DFT results

SevenNet-l3i5 (machine-learned potential) run on CaGeSeO6 (space group P312) finished: elastic modulus C44 = 40.77 GPa, Poisson's ratio from the Hill-averaged bulk and shear moduli = 0.292, longitudinal sound speed in the polycrystalline material = 6.406 km/s, aggregate shear-wave velocity VS = 3.475 km/s, θD from elastic constants = 501.9 K
PET-OMat-S (machine-learned potential) run on La2Rh4FeSb3 (space group P-4m2), on the lattice of La2Rh4FeAs3 finished: elastic modulus C44 = 61.18 GPa, Poisson's ratio from the Hill-averaged bulk and shear moduli = 0.385, longitudinal sound speed in the polycrystalline material = 5.215 km/s, aggregate shear-wave velocity VS = 2.257 km/s, θD from elastic constants = 287.2 K
SevenNet-0 (machine-learned potential) run on NiSn2 (space group Fmmm) finished: elastic modulus C44 = 6.72 GPa, max. Γ phonon freq. (computed cell) = 132.8 cm^-1, Poisson's ratio from the Hill-averaged bulk and shear moduli = 0.441, longitudinal sound speed in the polycrystalline material = 3.729 km/s, aggregate shear-wave velocity VS = 1.210 km/s, θD from elastic constants = 153.4 K
DFT-PBEsol run on trigonal CFeGaV (space group P-3m1) finished: elastic modulus C44 = 122.1 GPa, Poisson's ratio from the Hill-averaged bulk and shear moduli = 0.274, longitudinal sound speed in the polycrystalline material = 6.881 km/s, aggregate shear-wave velocity VS = 3.842 km/s, θD from elastic constants = 572.8 K
PET-OMat-S (machine-learned potential) run on n = 2 Ruddlesden–Popper Ba3Hf2S7 finished: elastic modulus C44 = 25.62 GPa, Poisson's ratio from the Hill-averaged bulk and shear moduli = 0.275, longitudinal sound speed in the polycrystalline material = 4.541 km/s, aggregate shear-wave velocity VS = 2.530 km/s, θD from elastic constants = 280.4 K
PET-OMat-S (machine-learned potential) run on tetragonal CdGeLi2Te4 (space group I-42m) finished: elastic modulus C44 = 14.98 GPa, Poisson's ratio from the Hill-averaged bulk and shear moduli = 0.304, longitudinal sound speed in the polycrystalline material = 3.014 km/s, aggregate shear-wave velocity VS = 1.600 km/s, θD from elastic constants = 167.8 K
PET-OMat-S (machine-learned potential) run on rhombohedral GeNi4S4Se (space group R3m) finished: elastic modulus C44 = 53.83 GPa, Poisson's ratio from the Hill-averaged bulk and shear moduli = 0.330, longitudinal sound speed in the polycrystalline material = 5.123 km/s, aggregate shear-wave velocity VS = 2.580 km/s, θD from elastic constants = 351.9 K
MACE-MPA-0 (machine-learned potential) run on tetragonal HfO4V (space group I4_1md) finished: elastic modulus C44 = 86.82 GPa, Poisson's ratio from the Hill-averaged bulk and shear moduli = 0.306, longitudinal sound speed in the polycrystalline material = 6.721 km/s, aggregate shear-wave velocity VS = 3.555 km/s, θD from elastic constants = 522.6 K
PET-MAD-S 1.6 (machine-learned potential) run on tetragonal LiNaRaSnTe4 (space group I-4) finished: elastic modulus C44 = 9.12 GPa, Poisson's ratio from the Hill-averaged bulk and shear moduli = 0.314, longitudinal sound speed in the polycrystalline material = 2.640 km/s, aggregate shear-wave velocity VS = 1.376 km/s, θD from elastic constants = 137.7 K